Simulation summary

the aqueous cleavage of the Si-H bond of SiH-H on an edge of a ten-atom cage cut from silicon and capped with H, as on a (100) face (a cluster model of silicon) by HF2⁻ with NH4⁺, 3 further explicit waters, etchant at 1 mol/L, its parts already together, associative path / ωB97M-V/C-PCM//B3LYP-D4 (remark: this method missed its lab check) / ΔG‡(25 °C, largest rise from reactants or any earlier minimum) 90.6 kJ mol⁻¹ / log10 of the pseudo-first-order Eyring rate constant per bond in s⁻¹ at 25 °C and 1 mol/L preassociated etchant -3.1